First-principles data

| formula | symmetry | functional | shear elastic modulus [GPa] | Young's modulus (Y) [GPa] |
|---|---|---|---|---|
| CaAuBi | P6_3mc | r²SCAN+rVV10 | 27 | 71 |
| Gd2ZnIn | Fm-3m | DFT (PBE) | 25.6 | 66 |